DFT results

the reaction CH2CH(C)O* → CHCH(C)O* + H* on Rh(211) | optB88-vdW//rev-vdW-DF2 (remark: not checked against measurements) | reaction energy at infinite separation of the adsorbed species: 0.27 eV
reaction SiH3Cl* → SiH3* + Cl* on Si-terminated NiSi2(111) precovered with 3.3 (EtCp) per nm², periodic surface cell of 1.54 square nanometres | optB88-vdW//rev-vdW-DF2 (remark: not checked against measurements; the layer rearranges into a lower form than its reference; the layer has a lower arrangement that the search missed; the search may have missed a lower arrangement of the layer) | reaction energy at infinite separation of the adsorbed species: -0.03 eV
bare TiN(100) surface, reaction [C2H6N]* + Ru(PhEt)(Et-chd) → [C2H6N]Ru(PhEt)* + Et-chd (Ru(PhEt)(Et-chd) = (1-ethyl-1,4-cyclohexadiene)(ethylbenzene)ruthenium) at a full inhibitor layer of bis(dimethylamino)dimethylsilane (bound by SiMe2(NMe2)2 → SiC4H12N* + C2H6N*; 1.1 per nm²), 1.78 nm² periodic slab model | r2SCAN+rVV10 (remark: not checked against measurements; a spectator ligand has slipped on or left its metal) | ΔE_r for non-interacting reactants going to non-interacting products: 0.26 eV
loss of one H atom from adsorbed CH3CHCH to the surface, forming CH3CCH* and H*, on Si-terminated CoSi2(111) | rev-vdW-DF2 (remark: not checked against measurements) | reaction energy at infinite separation of the adsorbed species: -0.08 eV
the reaction CH3CH2C(O)CHCCHC* → CH3CH2C(O)CHCCC* + H* on Ir(211) | r2SCAN+rVV10//rev-vdW-DF2 (remark: not checked against measurements) | reaction energy at infinite separation of the adsorbed species: 0.19 eV
CCHCHCHC(C)CHC* + O* → CCHC(C)CHCCHC* + OH* on Ru(10-11) | RPBE//rev-vdW-DF2 (remark: not checked against measurements) | reaction energy at infinite separation of the adsorbed species: 0.22 eV
AlCl3(ads) → AlCl2(ads) + Cl(ads) on the Cu(111) surface | r2SCAN+rVV10//rev-vdW-DF2 (remark: this method puts whole depositions too far uphill) | reaction energy at infinite separation of the adsorbed species: 0.07 eV
adsorbed HBr + adsorbed O → adsorbed OH + adsorbed Br over Mo(110) | rev-vdW-DF2 (remark: not checked against measurements) | reaction energy at infinite separation of the adsorbed species: -1.44 eV
amorphous SiO2 surface bearing 4.1 OH groups per nm², reaction O-H* + MoCp2H2 → O-MoH(C5H5)2* + H2 (MoCp2H2 = bis(cyclopentadienyl)dihydridomolybdenum) at a full inhibitor layer of bis(dimethylamino)dimethylsilane (bound by SiMe2(NMe2)2 + H* → SiC4H12N* + C2H7N; 2.1 per nm²), 1.45 nm² periodic slab model | rev-vdW-DF2//r2SCAN+rVV10 (remark: not checked against measurements; one patch of a glass that a learned potential made; the separated products may be too high; the slab has a lower form) | ΔE_r for non-interacting reactants going to non-interacting products: 0.63 eV
H loss from Ta(NH3)F* to give Ta(NH2)F* and H* on the N-terminated (10-11) facet of epsilon-TaN | rev-vdW-DF2 (remark: this method puts whole depositions too far uphill) | reaction energy at infinite separation of the adsorbed species: -1.56 eV
the reaction AlH(CH3)* → Al(CH3)* + H* on Al-terminated Al3Ta(110) | rev-vdW-DF2 (remark: this method puts whole depositions too far uphill) | reaction energy at infinite separation of the adsorbed species: 0.66 eV
a-Si2N2O (NH2: 1.7 nm⁻², OH: 3.4 nm⁻², NH: 3.4 nm⁻²), reaction N-H* + Hf(NMe2)4 → N-Hf(NMe2)3* + HNMe2 (Hf(NMe2)4 = tetrakis(dimethylamido)hafnium), 1.18 nm² periodic slab model | rev-vdW-DF2//r2SCAN+rVV10 (remark: not checked against measurements; its edge-sharing tetrahedra may be unusually reactive; one patch of a glass that a learned potential made; the slab has a lower form) | ΔE_rxn (separated reactants → adsorbed products): -1.41 eV | ΔE_r for non-interacting reactants going to non-interacting products: -1.08 eV | energy cost of desorbing the volatile by-product: 0.33 eV
OH-terminated a-HfO2 (6.7 groups/nm²) with MoOCl4 dissociatively chemisorbed as MoOCl3* + Cl*, reaction MoOCl3* + H2 → MoHOCl2* + HCl, 1.19 nm² periodic slab model | rev-vdW-DF2//r2SCAN+rVV10 (remark: not checked against measurements; one patch of a glass that a learned potential made; other bonds change too; the precursor's own reaction is doubtful; the reference surface relaxed to a lower form) | ΔE_rxn (separated reactants → adsorbed products): 0.72 eV | ΔE_r for non-interacting reactants going to non-interacting products: 1.02 eV | energy cost of desorbing the volatile by-product: 0.30 eV
clean W(110), reaction Ta(NMe2)5 → Ta(NMe2)4* + NMe2* (Ta(NMe2)5 = pentakis(dimethylamido)tantalum) at a full inhibitor layer of butanethiol (bound by BuSH → C4H9* + S* + ½ H2; 2.7 per nm²), 1.48 nm² periodic slab model | rev-vdW-DF2//r2SCAN+rVV10 (remark: not checked against measurements; a product has no bond to the surface, and might desorb; the inhibitors move aside, over an unknown barrier) | ΔE_rxn (separated reactants → adsorbed products): 0.22 eV
SiH2CH2CHCH2(ads) → CH2CHCH2(ads) + SiH2(ads) on mixed-terminated (Ni/Si) NiSi(111) | r2SCAN+rVV10//rev-vdW-DF2 (remark: not checked against measurements) | reaction energy at infinite separation of the adsorbed species: -0.61 eV
reaction BC* → B* + C* on Al/Rh-terminated RhAl(110) | rev-vdW-DF2 (remark: not checked against measurements) | reaction energy at infinite separation of the adsorbed species: 0.74 eV